CsCaLaI6 (P312) | r2SCAN | softest optical mode frequency at q = 0 (negative if unstable): 16.06 cm-1 | ⟨ε∞⟩: 3.019 | zero-frequency electronic refractive index (directional average): 1.738 | optical birefringence (extraordinary minus ordinary): -0.089
Ni2Cl5F3 (Cm) | PBEsol (remark: not the ground state) | softest optical mode frequency at q = 0 (negative if unstable): -163.9 cm-1
In2Co2Sr (I4/mmm), in the unit cell of SrIr2In2 | HSE06 (remark: doubtful) | softest optical mode frequency at q = 0 (negative if unstable): 43.84 cm-1
Co4HfTaSi4 (Cmmm) | PBEsol | softest optical mode frequency at q = 0 (negative if unstable): 96.79 cm-1 | electron-phonon coupling parameter: 0.216 | 300 K electron mean free path: 9.843 nm
Ca2SiGeO6 (Fm-3m) | r2SCAN | softest optical mode frequency at q = 0 (negative if unstable): -174.4 cm-1 | ⟨ε∞⟩: 3.709 | zero-frequency electronic refractive index (directional average): 1.926 | optical birefringence (extraordinary minus ordinary): 0.000
V4C2SSe (P-6m2) | MACE-MPA-0 (machine-learned potential) | softest optical mode frequency at q = 0 (negative if unstable): 95.15 cm-1
Sn2CN4 (Aea2), +1.2% [001] uniaxial strain | PBEsol | softest optical mode frequency at q = 0 (negative if unstable): 35.73 cm-1 | ⟨ε∞⟩: 4.484 | zero-frequency electronic refractive index (directional average): 2.118
Y2CuAl3 (Cm) | PBEsol | softest optical mode frequency at q = 0 (negative if unstable): 86.67 cm-1 | electron-phonon coupling parameter: 0.427 | 300 K electron mean free path: 4.266 nm
ZnLiRbO2 (P3m1) | PBEsol | softest optical mode frequency at q = 0 (negative if unstable): 84.63 cm-1 | ⟨ε∞⟩: 3.886 | zero-frequency electronic refractive index (directional average): 1.971
Ga6InAs7 (R3m) | r2SCAN | softest optical mode frequency at q = 0 (negative if unstable): 33.06 cm-1 | direction-averaged lattice contribution to the thermal conductivity at room temperature: 22.03 W/mK | κph(300 K) perpendicular to the c axis: 25.12 W/mK | phonon thermal conductivity along the c-axis at room temperature: 15.85 W/mK | average κL at room temperature (isotopically pure): 22.38 W/mK
FeNb2 (P-3m1) | MACE-MPA-0 (machine-learned potential) | softest optical mode frequency at q = 0 (negative if unstable): 153.2 cm-1
AlAsO4 (F-43m) | PBEsol | softest optical mode frequency at q = 0 (negative if unstable): -114.9 cm-1 | ⟨ε∞⟩: 2.130 | zero-frequency electronic refractive index (directional average): 1.459 | optical birefringence (extraordinary minus ordinary): 0.000; vs measured: AlAsO4 (trigonal, P3121): refractive index 1.596 (at 589.6 nm)